When Ga2SiTe (space group I-42d) (gap: HSE06, wavelength: 2000, thickness: 500) is calculated with r2SCAN with independent particles and HSE06's gap, the polarization anisotropy of the absorption onset is 0.10 eV, the α at λ = 2000 nm is 0.00 per μm, the photovoltaic efficiency limit for an absorber thickness of 500 nm is 21.9 % and the IPA optical dielectric constant is 11.51.

We ran AMSET (on HSE06's bands) on Bi₂SeS₂ (space group R-3m) and found that its μe in the photodiode is 162.5 cm²/Vs and its μh (photodiode) is 27.8 cm²/Vs.

We ran r2SCAN+rVV10, from the Fermi surface on Sc5Bi4Te (space group I4/m) and found that its direction-averaged plasma frequency is 3.02 eV.

When Rb₃Mn₂Br₇ (space group I4/mmm) is calculated with HSE06, the calculated energy band gap is 4.41 eV.

We ran r2SCAN on Mn₂CoB₂ (space group Cmmm) and found that its modulus of rigidity is 162 GPa and its modulus of elasticity is 391 GPa.

When beta-cadmium oxalate is calculated with r2SCAN+rVV10, the total magnetic moment per atom is 0.00 μ_B/atom.

When Nd₅AsSe₄ (space group Immm) is calculated with r2SCAN, the E_f is -2.07 eV per atom.

When CaBeO₂ (space group P2₁2₁2₁) (temperature: 300) is calculated with HSE06, the c-axis lattice thermal conductivity at room temperature from the Boltzmann transport equation with HSE06 is 4.53 W m⁻¹ K⁻¹ and the κL enhancement of the isotopically pure crystal over natural abundance at room temperature in HSE06 is 0.47 %.

We ran r2SCAN with independent particles and HSE06's gap, at 589 nm on Y₂Te₄O₁₁ (space group C2/c) (gap: HSE06, wavelength: 589, thickness: 500) and found that its refractive index n at 589 nm (below the direct band gap) is 2.11 and its optical birefringence at λ = 589 nm (provided ħω is below the direct bandgap) is 0.256.

We ran r2SCAN on YPtGa₅ (space group P4/mmm) and found that its E_f is -0.60 eV per atom.

When Fe₅B₆ (space group Cmmm) is calculated with PBEsol, the average transport spin polarization P (phonon scattering only) is 38 %, the highest spin polarisation of the phonon-limited conductivity along any direction is 53 %, the magnitude of the average transport spin polarization (electron–phonon scattering only) is 38 % and the minimum eigenvalue of the electron-phonon resistivity tensor ρe-ph at room temperature is 34.21 micro-ohm cm.

When YSc4O (space group Cmcm) is calculated with r2SCAN, the total magnetic moment per atom is 0.00 μ_B/atom.

When Sc₄Rh₇As₆ (space group Im-3m) is calculated with r2SCAN, the width of the hyperbolic energy window is 0.00 eV, the chroma √(a*² + b*²) is 3, the L* colour parameter is 76, the CIE a* is 0.00, the CIELAB b* is 3 and the lowest plasma energy Ep over electric-field directions is 2.88 eV.

We ran HSE06+D3 on MoSeS (space group P-3m1) and found that its E_f is -0.85 eV per atom.

When AlSe (space group P63/mmc) (temperature: 300) is calculated with Boltzmann equation in PET-MAD, on a structure that the potential relaxed and DFT didn't, the mean phonon thermal conductivity κph at room temperature from the Peierls-Boltzmann equation with a learned interatomic potential is 28.19 W m⁻¹ K⁻¹, the lattice thermal conductivity (LTC) along the highest-LTC direction, MLFF-based BTE, 300 K is 41.69 W m⁻¹ K⁻¹, the lowest directional lattice thermal conductivity at room temperature from the Boltzmann transport equation with a machine-learning interatomic potential is 1.17 W m⁻¹ K⁻¹, the κL,max/κL,min at room temperature (MLIP, BTE) is 35.53, the direction-averaged LTC in the isotopically pure limit at room temperature (MLP-based phonon BTE) is 31.39 W m⁻¹ K⁻¹ and the mean ratio of phonon linewidth to phonon frequency at room temperature from the Boltzmann equation with MLIP force constants is 0.70 %.

We ran r2SCAN on MAB phase manganese aluminum boride (041) and found that its E_vac − EF is 4.63 eV.